Simulation summary

crystal; system; method; remark; 0/-1 ionization level above the VBM of bixbyite In₂O₃ [eV]
interstitial hydrogen near the interface between amorphous Al₂O₃ and bixbyite In₂O₃(001); 7.3 Å into the bixbyite In2O3 from interface 1, bonded to 1 O at charge +1, bonded to 2 In at charge -1; r²SCAN; "one site in one model; a metastable level in HSE06; the same calculation in HSE06 missed its lab check"; 1.62